First-principles data

U$_{3}$Os$_{2}$NiAl$_{3}$ (No. 189) by MACE-MPA-0 (machine-learned potential) → heat of formation -0.3 eV atom⁻¹
Pb$_{2}$Hg$_{2}$ZnTe$_{5}$ (No. 119) by mTASK → CBM effective mass 0.33 m_0
Sn2Ta2S5Se3 (P3m1), at 3 GPa by HSE06+D3(BJ) → computed bandgap 0.0 eV
TiCoNiAl (F-43m) by MVS → density of states within about 0.4 eV of the Fermi energy 0.467 states/eV per atom, spin polarisation of the electronic states near the Fermi level -0.83 %
FeIr$_{3}$ (No. 221) by PBEsol+SOC → density of states within about 0.4 eV of the Fermi energy 1.094 states/eV per atom, largest local magnetic moment (spin contribution) 2.226 Bohr magnetons, largest single-atom μ$_{orb}$ (magnitude) 0.102 Bohr magnetons
CaLaIrZn (No. 38), -2.25% uniaxial strain along [001], other dimensions held by rev-vdW-DF2 → computed bandgap 0.0 eV
Cu$_{2}$Au$_{3}$Sb (No. 65) by HSE06 hybrid DFT → heat of formation 0.0 eV atom⁻¹
BeCdHgTe$_{3}$ (No. 156) by HSE06 hybrid DFT → computed bandgap 1.2 eV
Bi3SbV4O16 (P2), +0.8% biaxial strain in the (100) plane by DFT (PBEsol) → cell volume per atom 13 A^3/atom
ThZrTiO6 (Cm), -0.8% uniaxial strain along [100] by r2SCAN meta-GGA (remark: doubtful) → CBM effective mass 3.79 m_0
MgSc$_{4}$Al$_{5}$ (No. 123), +3% biaxial strain in the (001) plane by DFT (PBEsol) → cell volume per atom 19 A^3/atom
TiPd$_{3}$ (No. 59), +1.5% biaxial strain in the (001) plane by r2SCAN meta-GGA (remark: doubtful: the average over energy may be far from the value at the Fermi level itself, and can even change the other way) → density of states within about 0.2 eV of the Fermi energy 0.503 states/eV per atom